Simulation summary

Q: What does r²SCAN give for PdLa2CaO6 in P21/c, No. 14?
A: The C44 is 62.9 GPa, the C55 is 48.8 GPa, the C66 is 89.1 GPa, the C15 is -3.0 GPa, the C25 is 7.4 GPa and the C35 is -10.4 GPa.

Q: What does r²SCAN give for Sn3Ti5S in P63/mcm, No. 193?
A: The C11 is 236 GPa, the C12 is 83.6 GPa, the C13 is 61.3 GPa, the C33 is 210 GPa and the C44 is 73.1 GPa.

Q: What does r²SCAN give for AuAg6Pt in P4/mmm, No. 123?
A: The C11 is 155 GPa, the C12 is 111 GPa, the C13 is 111 GPa, the C33 is 154 GPa, the C44 is 54.9 GPa and the C66 is 54.0 GPa.

Q: What does r²SCAN give for BaCu2(PO4)2 in P-1?
A: The C11 is 92.5 GPa, the C12 is 23.2 GPa, the C13 is 47.2 GPa, the C22 is 96.6 GPa, the C23 is 42.9 GPa and the C33 is 128 GPa.

Q: What does r²SCAN give for Al2Ga3Zn3 in P-1, No. 2?
A: The C44 is 9.3 GPa, the C55 is 15.5 GPa, the C66 is 14.4 GPa, the C14 is 0.8 GPa, the C15 is 16.5 GPa and the C16 is 5.6 GPa.

Task: estimate the r2SCAN+rVV10 result for Au3MnTe4 in P-43m, No. 215.
Answer: C11 51.9 GPa, C12 30.4 GPa and C44 17.2 GPa

Q: What does r²SCAN give for Sr2As2O7 in C2/m, No. 12?
A: The C44 is 40.0 GPa, the C55 is 46.7 GPa, the C66 is 27.3 GPa, the C15 is -16.9 GPa, the C25 is 25.6 GPa and the C35 is 8.4 GPa.

Q: What does r²SCAN give for MnNi4Zn5 in P4/mmm?
A: The C11 is 206 GPa, the C12 is 76.0 GPa, the C13 is 132 GPa, the C33 is 161 GPa, the C44 is 112 GPa and the C66 is 75.1 GPa.